Calculated properties

Formula & Theory & Remark & Result \\
\hline
gas-phase reaction CH3C(CH3)NCHCH2 → CH3C(CH3)N + CH2CH & RPBE//PBE0-D3(BJ) & not checked against measurements & reaction enthalpy ΔrH at T = 298 K 327.1 kJ/mol \\
reaction of IrCl(CO)₃ with Si₂Cl₆ to form Ir(SiCl₃)(CO)₃ and SiCl₄ in the gas phase & PBE0-D3(BJ)//ωB97X-D3(BJ) & not checked against measurements & enthalpy change of the reaction at 298 K -67.8 kJ/mol \\